Within HSE06 hybrid DFT, Au_i in cubic cerium(IV) oxide (remark: a further charge may be stable; a lower state may be missing; this method missed its lab check) is found to have a highest stable charge q of 5 e and a lowest stable charge state of 0.00 e.

Within HSE06 hybrid DFT, Li_Ba in tetragonal perovskite barium titanium oxide (remark: the perfect host is probably unstable at 0 K; not checked against measurements) is found to have a highest stable charge q of 1 e and a lowest stable charge state of -1 e.

Within HSE06 hybrid DFT, Au_Al in YAl3N4 in Cm (an ordered alloy, on the 2a site with 4 N neighbours at a mean 1.96 Å) (remark: a charge may not be stable; the carriers may be the host's own; a further charge may be stable) is found to have a highest stable charge q of 4 e.

Hf_Zn in ordered Mg0.25Zn0.75Se in P-43m (an ordered alloy) was studied in r2SCAN with HSE06 band edges, where its highest stable charge q equals 2 e and its lowest stable charge state equals 0.00 e.